DFT results

At the HSE level, TaNbB4 (Pmmm) shows a calculated electronic band gap of 0.0 eV. At the r²SCAN+D3(BJ) level, hexagonal Ga₂ScB₃N₆ (P-62m) (cell parameters taken from Ga₂AlB₃N₆) shows a calculated electronic band gap of 0.9 eV. At the r²SCAN+rVV10 level, trigonal Cd₂TeCl₂ (P-3m1) shows a calculated electronic band gap of 0.4 eV. At the HSE06+D3(BJ) level, orthorhombic ScSbTe₃ (Cmc2₁) shows a calculated electronic band gap of 1.1 eV. At the DD-RSH-CAM level, triclinic C₇H₃ClN₂O₂ (P-1) (under uniaxial strain of -1.6% in the [010] direction) shows a calculated electronic band gap of 5.8 eV. At the HSE level, trigonal MoTi₂S₄Se₂ (P-3m1) (cell parameters taken from MoSn₂S₄Se₂) shows a calculated electronic band gap of 0.0 eV. According to r²SCAN, rhombohedral Al₃NiS₆ (R-3) has a calculated electronic band gap of 0.0 eV. According to HSE, rhombohedral K₃TaSeTe₃ (R3m) has a calculated electronic band gap of 2.0 eV. At the PBEsol+DMFT level, orthorhombic Ta₂WVS₈ (Imm2) (P = 1.5 GPa) shows a calculated electronic band gap of 0.0 eV. At the r²SCAN level, rhombohedral Sc₈AsP₃S₄ (R-3m) shows a calculated electronic band gap of 0.0 eV. According to r²SCAN, DyOF (R-3m) has a calculated electronic band gap of 0.0 eV. According to r²SCAN, monoclinic Pd₃Fe₂Co (Cm) has a calculated electronic band gap of 0.0 eV.